First-principles data

Compound, Case, Functional, Remark, Charge state stable throughout the band gap of GaN [e]
interstitial H near the SiO₂/GaN interfaces on both polar faces, "3.9 Å into amorphous SiO₂ from interface 2, N face (0001̄) of GaN against SiO₂, bonded to 1 O at charge +1 and to 1 Ga at charge -1", DFT (r2SCAN), one site in one model; shallow levels aren't counted, 1